formula & space group & case & theory & result \\
\hline
K$_{2}$AuCoO$_{4}$(010) surface & Amm2, #38 & 6.6 Å film & SevenNet-0+D3(BJ) (machine-learned potential) & surface energy per unit area 0.36 J/m² \\
TiPdSi(010) surface & Pnma, #62 & 3.7 Å film & HSE06 & theoretical band gap 0.00 eV \\
AsP$_{3}$Se$_{6}$ & Cm, #8 & - & r2SCAN+D3(BJ) & V/N 22.9 Å³/atom \\
Bi$_{3}$Te$_{2}$Se & P$\bar{3}$m1, #164 & molybdenum atom occupying a bismuth lattice site (Mo$_{Bi}$) (site 2 of 3), 1 in 18 & mBEEF & theoretical HOMO-LUMO gap 0.000 eV \\